{"compound": "AlCuTi", "space_group": "P3m1, No. 156", "system": "(11-20) facet, 6.9 Å thick film", "method": "LDA", "theoretical band gap [eV]": 0.0}
{"compound": "ordered Hf₀.₇₅Zr₀.₂₅O₂", "space_group": "Pmm2, No. 25", "method": "PBE", "lattice constant a [Å]": 3.610, "lattice constant b [Å]": 7.217, "lattice constant c [Å]": 5.248}
{"compound": "Sn₂Li₅", "space_group": "R-3m, No. 166", "system": "(0001) facet, 19.8 Å thick film", "method": "PBE", "mean distance to the nearest neighbour [Å]": 2.828, "distance between the film's outermost nuclei [Å]": 19.32, "shortest distance between two atoms [Å]": 2.776}
{"compound": "Cs2SnI6", "space_group": "Fm-3m", "system": "(111) surface, 20.9 Å film", "method": "PBE", "mean distance to the nearest neighbour [Å]": 3.189, "distance between the film's outermost nuclei [Å]": 17.29, "shortest distance between two atoms [Å]": 2.898}
{"compound": "GeSi₂N₄", "space_group": "Pm, No. 6", "system": "neutral missing germanium atom (site 2 of 2), periodic cell with 28 atoms", "method": "HSE06", "remark": "doubtful: the step to a band edge, which was taken from another method's bands, may not hold here", "theoretical gap between filled and empty levels [eV]": 0.000}
{"compound": "ordered W₀.₅Mo₀.₅Te₂", "space_group": "Pmmn, No. 59", "system": "two-dimensional (2D) nanosheet, 2-layer-thick film", "method": "rev-vdW-DF2", "electron affinity [eV]": 4.0}
{"compound": "CsCl-type KCl", "system": "(110) facet, 15.9 Å thick film", "method": "r2SCAN", "mean distance to the nearest neighbour [Å]": 3.244, "distance between the film's outermost nuclei [Å]": 13.36, "shortest distance between two atoms [Å]": 3.213}
{"compound": "CuZn₂CdMg₂O₆", "space_group": "Cm, No. 8", "method": "MACE-MPA-0 (machine-learned potential)", "bulk modulus [GPa]": 114}